First-principles data

DFT-PBEsol predicts that the (103) surface of Zr4PdCd (P4/mmm) has a surface energy of 1.61 J/m².

DFT-HSE06 predicts that NiGeTeO<sub>6</sub> (P312) has a net magnetic moment of 0.00 μB per atom.

r2SCAN+U gives MgNi3O4 (Pm-3m) a volume of 9.2 Å³ per atom.

DFT-r2SCAN gives TiReB (Cmcm) (remark: +0.97 eV and +2.54 eV on other faces) an adsorption energy of H less that of N by r2SCAN of 1.052 eV.

r2SCANh gives NaCu<sub>15</sub>Ga<sub>16</sub>Te<sub>16</sub>S<sub>16</sub> (P1) a net magnetic moment of 0.00 μB per atom.

DFT-r2SCAN predicts that CaB<sub>2</sub>C<sub>6</sub> (Cmmm) has a density of 2.15 g/cm³, an energy above competing phases of 26 meV/atom, a cohesive energy of 6.91 eV/atom and a states at Fermi level of 0.00 per eV per atom.

RPBE predicts that the (201) surface of Hf2TaSi2 (P4/mbm) (remark: on (201), C next to Hf, Si and Ta, O to Hf and Ta) has an energy of CO's fragments side by side in RPBE of -2.01 eV.

a search for hops corrected in HSE06 (with a learned potential, which alone relaxed some or all structures) gives In2(CN2)3 (R-3c) (ion: Cu, by: interstitial, directions: 1) a migration barrier for interstitial Cu along the easiest path, by HSE06 of 1.26 eV.

DFT-r2SCAN predicts that Sc<sub>5</sub>Re<sub>2</sub>C<sub>7</sub> (Cmmm) has a formation energy of -0.61 eV per atom.

DFT-r2SCAN predicts that Sn at infinite dilution in W<sub>7</sub>Mo (Im-3m) has a heat of solution of Sn of 1.55 eV, a heat of solution of Sn at saturation of 1.55 eV and a change of volume by one atom of Sn of 3.5 Å³.

r2SCAN+rVV10 gives digallium pentatelluride (Ga<sub>2</sub>Te<sub>5</sub>) (C2/m) a shear modulus of 14 GPa and a Young's modulus of 35 GPa.

HSEsol predicts that Pb<sub>15</sub>BiTe<sub>16</sub> (Im-3m) has a density of 8.36 g/cm³ and an energy above competing phases of 22 meV/atom.

r2SCAN+rVV10 gives MgAuIn (F-43m) a net magnetic moment of 0.00 μB per atom.

DFT-r2SCAN gives the (112) surface of LaPtGe (I41md) an adsorption energy of CO by r2SCAN of -1.387 eV.

DFT-r2SCAN gives a (10-11)-oriented Ba<sub>24</sub>NiZr<sub>5</sub>O<sub>36</sub> surface (P-3) (NSP calculation) a surface energy of 0.78 J/m².

a hydrogen-like model (on r2SCAN's band mass) gives the Au<sub>Mg</sub> defect in Bi<sub>2</sub>MgO<sub>5</sub> (Pbca) (remark: a hydrogen-like estimate) a defect's donor level, below the conduction-band bottom of 0.02 eV.

r2SCAN+rVV10 gives Sm<sub>2</sub>OSe<sub>2</sub> (P2<sub>1</sub>/c) a shear modulus of 40 GPa and a Young's modulus of 105 GPa.

DFT-r2SCAN gives the Br<sub>i</sub> defect in Ga<sub>2</sub>Ti<sub>5</sub>N<sub>3</sub> (R-3m) a change of the cell's net moment with one Br atom added of 0.00 μB.

DFT-r2SCAN gives a neutral Sr vacancy in SrRhPb (Pnma) a change of the net moment by a vacancy of 0.00 μB.

DFT-r2SCAN predicts that the (110) surface of FeRh2Cd (P4/mmm) has a work function of 4.62 eV.

DFT-r2SCAN predicts that Tc<sub>3</sub>Mn<sub>4</sub>Ga<sub>2</sub> (P-1) has an energy of the cheapest swap of two unlike atoms of 0.01 eV.

DFT-r2SCAN predicts that a (112)-oriented TmPtGa<sub>5</sub> surface (P4/mmm) has a work function of 4.38 eV.

r2SCAN+rVV10 gives a (010)-oriented Zn<sub>3</sub>PI<sub>2</sub>Br surface (Pm) a semilocal electron affinity of 3.61 eV and a semilocal ionisation energy of 5.79 eV.

DFT-HSE06 predicts that CaGa<sub>4</sub>O<sub>7</sub> (C2/c) has a least vertical distance from the electrons' band to the next, near its edge, in HSE06, up to 5 eV of 2.84 eV.